Simulation summary

Compound & Space group & Case & Method & Remark & ²⁹Si Fermi contact term [MHz] & ²⁹Si dipolar hyperfine coupling T (A∥ = a$_{iso}$ + 2T) [MHz] \\
\hline
elemental silicon-I & - & complex of substitutional zinc and an interstitial cobalt atom, charge -1, spin 1, about C3v symmetry, nucleus: Si with 4 Si at 2.35 to 2.36 Å, 4.53 Å from the atom with the most spin, mean of 3 alike & PBEsol on HSE06 geometries & the isotropic part lacks core polarization & -3.83 & -0.46 \\
beta-Si3N4 & P63/m & Al on Si's site next to B on Si's site, charge -1, spin 1/2, about Cs symmetry, nucleus: Si with 4 N at 1.73 to 1.76 Å, 3.22 Å from the atom with the most spin, mean of 2 alike & PBEsol on HSE06 geometries & the isotropic part lacks core polarization & 4.33 & -0.52 \\
Si2N2O & Cmc21 & C on N's site next to O on N's site, charge +1, spin 1/2, about C1 symmetry, nucleus: Si with 1 O at 1.62 Å, 2 N at 1.71 to 1.73 Å and 1 C at 1.82 Å, 1.82 Å from the atom with the most spin & HSE & the isotropic part lacks core polarization & 35.3 & -0.97 \\
zircon (ZrSiO$_4$) & - & complex of a lanthanum-for-zirconium substitution and an interstitial hydrogen atom, charge +1, spin 1/2, about C1 symmetry, nucleus: Si with 4 O at 1.60 to 1.68 Å, 1.68 Å from the atom with the most spin & r²SCAN on HSE06 geometries & this charge is never the stable one; the isotropic part lacks core polarization & 17.6 & -0.49 \\
4H-carborundum & - & complex of a boron-for-carbon substitution and a beryllium-for-silicon substitution, 4H polytype, charge -2, spin 1/2, on the hexagonal site of Si and the quasi-cubic site of C, about Cs symmetry, nucleus: Si with 3 C at 1.89 to 1.91 Å and 1 B at 1.91 Å, 1.91 Å from the atom with the most spin & HSE & the isotropic part lacks core polarization & 22.8 & 1.27 \\
wurtzite aluminium nitride & P6$_3$mc, no. 186 & complex of a silicon-for-aluminum substitution and a vacancy on the aluminum sublattice, charge 0, spin 1, about C1 symmetry, nucleus: Si with 4 N at 1.69 to 1.80 Å, part of the defect, 5.01 Å from the atom with the most spin & PBEsol on HSE06 geometries & the isotropic part lacks core polarization & 0.61 & -0.21 \\
HfZrO$_4$ (hafnium zirconate) & Pc, no. 7 & complex of a lanthanum-for-zirconium substitution and a silicon-for-hafnium substitution, polar orthorhombic phase, Hf and Zr in alternate (001) planes, charge 0, spin 1/2, about C1 symmetry, nucleus: Si with 4 O at 1.66 to 1.70 Å, part of the defect, 2.81 Å from the atom with the most spin & r²SCAN on HSE06 geometries & a lower, rearranged state exists; the isotropic part lacks core polarization & 2.11 & -0.40 \\
alpha-quartz silicon dioxide & - & complex of a hafnium-for-silicon substitution and an interstitial copper atom, charge 0, spin 1/2, about C1 symmetry, nucleus: Si with 4 O at 1.59 to 1.62 Å, 4.72 Å from the atom with the most spin & r²SCAN on HSE06 geometries & this charge is never the stable one; the isotropic part lacks core polarization & -7.14 & -0.35 \\
tetragonal HfSiO$_4$ (hafnium orthosilicate) & I4$_1$/amd, no. 141 & complex of a boron-for-silicon substitution and a phosphorus-for-silicon substitution, charge -1, spin 1/2, about C1 symmetry, nucleus: Si with 4 O at 1.62 to 1.63 Å, 5.49 Å from the atom with the most spin & PBEsol on HSE06 geometries & this charge is never the stable one; the isotropic part lacks core polarization & -2.33 & -0.23 \\
zinc-blende SiGe & F-43m, no. 216 & sulfur-for-silicon substitution, an ordered alloy, charge +1, spin 1/2, about Td symmetry, nucleus: Si with 4 Ge at 2.39 to 2.41 Å, 2.39 Å from the atom with the most spin, mean of 12 alike & DD-PBE0 on HSE06 geometries & the isotropic part lacks core polarization & 3.12 & 0.19 \\
monoclinic gallia & - & complex of a silicon-for-gallium substitution and a zinc-for-gallium substitution, charge +1, spin 1/2, on the Ga site with 4 O at a mean 1.84 Å and the Ga site with 4 O at a mean 1.84 Å, about C1 symmetry, nucleus: Si with 4 O at 1.63 to 1.66 Å, part of the defect, 4.72 Å from the atom with the most spin & r²SCAN on HSE06 geometries & the isotropic part lacks core polarization & 0.22 & -0.12 \\
monoclinic zirconium oxide & - & complex of a nitrogen-for-oxygen substitution and a silicon-for-zirconium substitution, charge +2, spin 1/2, on the O site with 3 Zr at a mean 2.09 Å, about C1 symmetry, nucleus: Si with 4 O at 1.71 to 1.79 Å and 1 N at 1.84 Å, part of the defect, 1.84 Å from the atom with the most spin & r²SCAN on HSE06 geometries & the isotropic part lacks core polarization & 24.7 & -0.63 \\